- transition state of the gas-phase protolysis MoO2(acac)2 + HCl → MoO2(acac)Cl + Hacac, singlet path; Hacac: acetylacetone (enol), acac: acetylacetonate: ωB97X-D3(BJ) Mo-O distance (breaking bond) 1.92 Å, Mo-O Mayer bond order (breaking bond) 0.77, H-Cl distance (breaking bond) 1.31 Å, H-Cl Mayer bond order (breaking bond) 0.91, Mo-Cl distance (forming bond) 3.88 Å, Mo-Cl Mayer bond order (forming bond) 0.06
- 2nd intermediate of Mo-O scission in MoO₃ wet etching (etchant HF, water solvent, cluster model MoO₂(OH)-OMoO₂OH), 6 further explicit waters, etchant at 1 mol/L, a path on which the metal first binds the new group; at this point: with the bond whole and a new group other than water on the metal: B3LYP-D4/C-PCM Mo-O distance (bond to the leaving group) 1.950 Å, Mo-F distance (new bond) 1.919 Å, angle between the new bond and the bond to the leaving group 152 degrees